Calculated properties

LAK on r2SCAN geometries gives an O atom (bonded to 2 In and 2 Ga; 3.85 Å from the defect) at an O vacancy (charge +2; the missing O was bonded to 4 In; nearest metals In at 2.3 Å, In at 2.3 Å, In at 2.5 Å, In at 2.6 Å and Ga at 3.7 Å) in a-InGaZnO (In:Ga:Zn = 4:1:1) (remark: such values missed their lab check; a learned potential made the glass; the sign means little, as η is near 1) an electric quadrupole coupling constant C_Q of the O-17 nucleus of -2.44 MHz.

LAK on r2SCAN geometries gives an O atom (bonded to 1 In and 3 Zn at 1.91 to 2.16 Å) (the highest in coupling of 3 such) in amorphous indium-zinc oxide (1:3 In:Zn) (pristine, quenched model 4) (remark: such values missed their lab check; a learned potential made the glass) an electric quadrupole coupling constant C_Q of the O-17 nucleus of 2.71 MHz.

DFT-r2SCAN predicts that an O atom (bonded to 2 In and 2 Zn; 3.29 Å from the defect) at interstitial H (charge +1; as a hydroxyl; nearest metals Zn at 2.4 Å, Zn at 2.4 Å, In at 2.6 Å, Zn at 2.8 Å and Zn at 2.9 Å) in a-InGaZnO (In:Ga:Zn = 3:1:1) (remark: such values missed their lab check; a learned potential made the glass) has an electric quadrupole coupling constant C_Q of the O-17 nucleus of -1.71 MHz and a quadrupolar asymmetry parameter η_Q of 0.61.

LAK on r2SCAN geometries gives an O atom (bonded to 2 In and 1 Ga at 1.86 to 2.31 Å) in amorphous InGaZnO4 (defect-free, quenched sample 3) (remark: such values missed their lab check; a learned potential made the glass) an electric quadrupole coupling constant C_Q of the O-17 nucleus of 3.45 MHz.

HSE06 on r2SCAN geometries gives an O atom (bonded to 2 In and 2 Zn; 3.47 Å from the defect) at an O vacancy (charge 0; the missing O was bonded to 2 In and 2 Zn; nearest metals Zn at 1.8 Å, In at 1.9 Å, Zn at 2.2 Å, In at 2.5 Å and In at 2.9 Å) in a-InGaZnO (In:Ga:Zn = 2:1:2) (remark: such values missed their lab check; a learned potential made the glass; it may ionize in a larger cell; the sign means little, as η is near 1) an electric quadrupole coupling constant C_Q of the O-17 nucleus of 3.02 MHz.

HSE06 on r2SCAN geometries predicts that an O atom (bonded to 1 Ga and 3 Zn; to 1 Ga and 2 Zn without the defect; 3.20 Å from the defect) at interstitial H (charge +1; as a hydroxyl; nearest metals Zn at 2.4 Å, Zn at 2.4 Å, Zn at 2.5 Å, Zn at 2.7 Å and Zn at 2.8 Å) in a-InGaZnO (In:Ga:Zn = 1:1:4) (remark: such values missed their lab check; a learned potential made the glass) has an electric quadrupole coupling constant C_Q of the O-17 nucleus of -3.57 MHz.

DFT-r2SCAN predicts that an O atom (bonded to 3 In and 1 Zn; 3.85 Å from the defect) at interstitial H (charge +1; as a hydroxyl; nearest metals In at 2.3 Å, In at 2.5 Å, In at 2.6 Å, Ga at 2.6 Å and In at 3.2 Å) in a-InGaZnO (In:Ga:Zn = 5:1:3) (remark: such values missed their lab check; a learned potential made the glass; the sign means little, as η is near 1) has an electric quadrupole coupling constant C_Q of the O-17 nucleus of -1.30 MHz and a quadrupolar asymmetry parameter η_Q of 0.94.

LAK on r2SCAN geometries gives an O atom (bonded to 3 In and 1 Zn at 2.05 to 2.16 Å) in amorphous indium-zinc oxide (5:1 In:Zn) (pristine, quenched model 1) (remark: such values missed their lab check; a learned potential made the glass) an electric quadrupole coupling constant C_Q of the O-17 nucleus of -1.56 MHz.

LAK on r2SCAN geometries predicts that an O atom (bonded to 2 In and 1 Ga at 1.79 to 2.17 Å) in a-InGaZnO (In:Ga:Zn = 4:2:3) (pristine, quenched model 5) (remark: such values missed their lab check; a learned potential made the glass) has an electric quadrupole coupling constant C_Q of the O-17 nucleus of 5.08 MHz.

LAK on r2SCAN geometries predicts that an O atom (bonded to 2 In and 2 Zn; 3.36 Å from the defect) at an O vacancy holding one H (charge -1; as H on metal; the missing O was bonded to 2 In and 2 Zn; nearest metals Zn at 1.9 Å, In at 1.9 Å, Zn at 2.3 Å, In at 2.6 Å and Zn at 3.7 Å) in a-InGaZnO (In:Ga:Zn = 2:1:3) (remark: such values missed their lab check; a learned potential made the glass; it may ionize in a larger cell; metals trap two of the electrons, and in HSE06 such forms are almost never as stable as charge +1) has an electric quadrupole coupling constant C_Q of the O-17 nucleus of 1.87 MHz.

LAK on r2SCAN geometries predicts that an O atom (neighbours Zn at 1.89 Å (which has 4 O), Zn at 1.91 Å (5 O), In at 2.10 Å (6 O); 3.59 Å from the defect) at an O vacancy holding one H (charge -1; as H on metal; the missing O was bonded to 3 In and 1 Zn; nearest metals In at 1.7 Å, In at 2.1 Å, In at 2.5 Å, In at 2.7 Å and Zn at 3.7 Å) in a-InGaZnO (In:Ga:Zn = 3:1:2) (remark: such values missed their lab check; a learned potential made the glass; it may ionize in a larger cell; metals trap two of the electrons, and in HSE06 such forms are almost never as stable as charge +1) has an electric quadrupole coupling constant C_Q of the O-17 nucleus of 3.29 MHz and a quadrupolar asymmetry parameter η_Q of 0.51.

HSE06 on r2SCAN geometries predicts that an O atom (bonded to 4 Zn; to 5 Zn without the defect; 3.43 Å from the defect) at an O vacancy holding one H (charge +1; as H on metal; the missing O was bonded to 4 Zn; nearest metals Zn at 1.9 Å, Zn at 2.0 Å, Zn at 2.0 Å, Zn at 2.8 Å and Zn at 3.1 Å) in amorphous In-Zn oxide (In:Zn = 1:5) (remark: such values missed their lab check; a learned potential made the glass; the sign means little, as η is near 1) has an electric quadrupole coupling constant C_Q of the O-17 nucleus of -2.82 MHz.

HSE06 on r2SCAN geometries predicts that an O atom (bonded to 2 Ga and 1 Zn; 3.35 Å from the defect) at an O vacancy (charge +2; the missing O was bonded to 1 Ga and 2 Zn; nearest metals Zn at 2.4 Å, Zn at 2.6 Å, Ga at 2.8 Å, Ga at 3.4 Å and Ga at 3.4 Å) in amorphous In-Ga-Zn oxide (In:Ga:Zn = 1:3:2) (remark: such values missed their lab check; a learned potential made the glass) has an electric quadrupole coupling constant C_Q of the O-17 nucleus of 4.98 MHz.

HSE06 on r2SCAN geometries predicts that an O atom (bonded to 1 In and 2 Ga; 3.50 Å from the defect) at an O vacancy holding one H (charge -1; as H on metal; the missing O was bonded to 2 In and 1 Ga; nearest metals Ga at 1.8 Å, In at 2.2 Å, In at 2.2 Å, Ga at 3.4 Å and In at 3.5 Å) in a-InGaZnO (In:Ga:Zn = 2:3:1) (remark: such values missed their lab check; a learned potential made the glass; it may ionize in a larger cell; metals trap two of the electrons, and in HSE06 such forms are almost never as stable as charge +1; includes a lasting rearrangement of the glass) has an electric quadrupole coupling constant C_Q of the O-17 nucleus of 5.96 MHz.

DFT-r2SCAN gives an O atom (bonded to 2 In and 2 Zn at 1.95 to 2.42 Å) in a-InGaZnO (In:Ga:Zn = 5:1:6) (pristine, quenched model 3) (remark: such values missed their lab check; a learned potential made the glass) an electric quadrupole coupling constant C_Q of the O-17 nucleus of 2.72 MHz and a quadrupolar asymmetry parameter η_Q of 0.58.

HSE06 on r2SCAN geometries predicts that an O atom (neighbours Ga at 1.86 Å (which has 4 O), In at 2.18 Å (4 O), In at 2.19 Å (5 O), Zn at 2.22 Å (4 O); 2.68 Å from the defect) at an O vacancy holding one H (charge +1; as H on metal; the missing O was bonded to 2 Ga and 1 Zn; nearest metals Ga at 1.8 Å, Zn at 1.9 Å, Ga at 2.6 Å, Ga at 2.7 Å and Ga at 3.7 Å) in a-InGaZnO (In:Ga:Zn = 2:1:1) (remark: such values missed their lab check; a learned potential made the glass) has an electric quadrupole coupling constant C_Q of the O-17 nucleus of 3.58 MHz and a quadrupolar asymmetry parameter η_Q of 0.66.

DFT-r2SCAN predicts that an O atom (bonded to 2 Ga and 2 Zn; 3.69 Å from the defect) at interstitial H (charge -1; as a hydroxyl; nearest metals Ga at 2.5 Å, Ga at 2.5 Å, Zn at 2.9 Å, Ga at 3.0 Å and Ga at 3.2 Å) in amorphous Ga-Zn oxide (Ga:Zn = 2:1) (remark: such values missed their lab check; a learned potential made the glass; metals trap two of the electrons, and in HSE06 such forms are almost never as stable as charge +1; includes a lasting rearrangement of the glass) has an electric quadrupole coupling constant C_Q of the O-17 nucleus of -3.16 MHz and a quadrupolar asymmetry parameter η_Q of 0.59.

LAK on r2SCAN geometries predicts that an O atom (bonded to 1 Ga and 3 Zn; 3.66 Å from the defect) at interstitial H (charge +1; as a hydroxyl; nearest metals Zn at 2.5 Å, Zn at 2.5 Å, Zn at 2.5 Å, Zn at 2.9 Å and Ga at 2.9 Å) in amorphous Ga-Zn oxide (Ga:Zn = 1:2) (remark: such values missed their lab check; a learned potential made the glass) has an electric quadrupole coupling constant C_Q of the O-17 nucleus of 1.76 MHz.

HSE06 on r2SCAN geometries predicts that an O atom (bonded to 4 In; 3.26 Å from the defect) (the higher in coupling of 2 such) at interstitial H (charge +1; as a hydroxyl; nearest metals In at 2.4 Å, In at 2.6 Å, In at 2.7 Å, In at 2.7 Å and Ga at 2.9 Å) in amorphous In-Ga oxide (In:Ga = 2:1) (remark: such values missed their lab check; a learned potential made the glass) has an electric quadrupole coupling constant C_Q of the O-17 nucleus of -2.03 MHz.

LAK on r2SCAN geometries predicts that an O atom (bonded to 1 In and 3 Zn; 3.66 Å from the defect) at interstitial H (charge +1; as a hydroxyl; nearest metals Zn at 2.4 Å, In at 2.5 Å, Zn at 2.6 Å, In at 2.6 Å and In at 2.7 Å) in amorphous indium-zinc oxide (1:1 In:Zn) (remark: such values missed their lab check; a learned potential made the glass; the sign means little, as η is near 1) has an electric quadrupole coupling constant C_Q of the O-17 nucleus of -2.01 MHz.

LAK on r2SCAN geometries predicts that an O atom (bonded to 3 In; to 4 In without the defect; 2.55 Å from the defect) at interstitial H (charge +1; as a hydroxyl; nearest metals In at 2.5 Å, In at 2.6 Å, In at 2.7 Å, In at 2.9 Å and In at 3.1 Å) in amorphous In-Ga-Zn oxide (In:Ga:Zn = 10:1:1) (remark: such values missed their lab check; a learned potential made the glass; includes a lasting rearrangement of the glass) has an electric quadrupole coupling constant C_Q of the O-17 nucleus of 3.75 MHz.

LAK on r2SCAN geometries predicts that an O atom (bonded to 1 In, 1 Ga and 2 Zn at 2.01 to 2.26 Å) in a-InGaZnO (In:Ga:Zn = 1:3:6) (pristine, quenched model 2) (remark: such values missed their lab check; a learned potential made the glass) has an electric quadrupole coupling constant C_Q of the O-17 nucleus of 2.38 MHz.

DFT-r2SCAN predicts that an O atom (bonded to 3 In and 1 Zn; 3.14 Å from the defect) at an O vacancy holding two H (charge +2; as one H on metal and a hydroxyl; the missing O was bonded to 2 In and 2 Zn; nearest metals Zn at 1.9 Å, In at 2.0 Å, In at 2.3 Å, Zn at 3.0 Å and Zn at 3.5 Å) in amorphous In-Zn oxide (In:Zn = 1:2) (remark: such values missed their lab check; a learned potential made the glass) has an electric quadrupole coupling constant C_Q of the O-17 nucleus of 1.94 MHz and a quadrupolar asymmetry parameter η_Q of 0.77.

LAK on r2SCAN geometries gives an O atom (bonded to 1 Ga and 3 Zn at 1.90 to 2.09 Å) in a-InGaZnO (In:Ga:Zn = 1:1:2) (pristine, quenched model 3) (remark: such values missed their lab check; a learned potential made the glass) an electric quadrupole coupling constant C_Q of the O-17 nucleus of -4.04 MHz.

HSE06 on r2SCAN geometries predicts that an O atom (bonded to 1 In and 2 Ga; 3.52 Å from the defect) at interstitial H (charge +1; as a hydroxyl; nearest metals Zn at 2.5 Å, Zn at 2.5 Å, Zn at 2.5 Å, Ga at 3.2 Å and Ga at 3.2 Å) in a-InGaZnO (In:Ga:Zn = 1:2:1) (remark: such values missed their lab check; a learned potential made the glass) has an electric quadrupole coupling constant C_Q of the O-17 nucleus of 5.99 MHz.

DFT-r2SCAN gives an O atom (bonded to 1 Ga and 2 Zn; 3.86 Å from the defect) at interstitial H (charge +1; as a hydroxyl; nearest metals Zn at 2.4 Å, Zn at 2.4 Å, Zn at 2.6 Å, Zn at 2.8 Å and Zn at 2.8 Å) in amorphous gallium-zinc oxide (1:5 Ga:Zn) (remark: such values missed their lab check; a learned potential made the glass; includes a lasting rearrangement of the glass) an electric quadrupole coupling constant C_Q of the O-17 nucleus of -2.57 MHz and a quadrupolar asymmetry parameter η_Q of 0.75.

HSE06 on r2SCAN geometries gives an O atom (bonded to 3 In at 2.06 to 2.11 Å) in a-InGaZnO (In:Ga:Zn = 3:2:1) (pristine, quenched model 2) (remark: such values missed their lab check; a learned potential made the glass) an electric quadrupole coupling constant C_Q of the O-17 nucleus of 5.37 MHz.